Sn2SiGe2 [Imm2] by PBEsol → density of states within about 0.4 eV of the Fermi energy 0.111 states/eV per atom, Hill-averaged shear modulus G_H 32.70 GPa, Young's modulus (Voigt–Reuss–Hill average) 82.48 GPa, maximum zone-centre phonon frequency ω_max of the modelled cell 349.6 cm⁻¹, excess enthalpy over a mechanical mixture of Imm2 Sn2Si3 and Imm2 Sn2Ge3 2.556 meV atom⁻¹, Poisson's ratio (Hill) 0.261
intermetallic W3Ta [R-3m], with the lattice vectors of W3Fe by HSE06 → density of states within about 0.4 eV of the Fermi energy 0.297 states/eV per atom
Y6P3TeS2 [C2/m] by HSE06 → density of states within about 0.4 eV of the Fermi energy 0.287 states/eV per atom, excess enthalpy over a mechanical mixture of R-3m Y2PTe and R-3m Y2PS 33.34 meV atom⁻¹
Zr4Si7Ge [Cm] by r²SCAN+SOC → density of states within about 0.4 eV of the Fermi energy 0.269 states/eV per atom, excess enthalpy over a mechanical mixture of Cmcm ZrSi2 and Cmcm ZrGe2 8.457 meV atom⁻¹